DFT results

Task: estimate the r²SCAN+rVV10 result for IrAsSe (Pca2$_{1}$) (spin polarization neglected).
Answer: bulk modulus 173 GPa

Q: What does DFT (r2SCAN) give for TiSn$_{7}$O$_{16}$ (Cmmm)?
A: The bulk modulus is 211 GPa.

Task: estimate the DFT (r2SCAN) result for Hf$_{7}$GaO (P3m1).
Answer: bulk modulus 128 GPa

Q: What does DFT (r2SCAN) give for Ca$_{5}$Bi$_{3}$Ti$_{3}$Ta$_{5}$O$_{28}$ (P1)?
A: The bulk modulus is 148 GPa.

Task: estimate the r²SCAN+U result for MoO(PO$_{4}$) (Cc).
Answer: bulk modulus 65 GPa

Task: estimate the DFT (r2SCAN) result for In5Se2S4 (R-3m).
Answer: bulk modulus 34 GPa

Task: estimate the DFT (r2SCAN) result for CdGa$_{3}$SiP$_{5}$ (C222$_{1}$).
Answer: bulk modulus 85 GPa

Q: What does r²SCAN+rVV10 give for Nb2Co2InBi (I-42d)?
A: The bulk modulus is 161 GPa.